According to GGA-PBEsol, the point defect Pt_Sn in stannite-type Ag2ZnSnS4 (substituted fraction x = 1/4) has a calculated gap between filled and empty levels of 0.000 eV.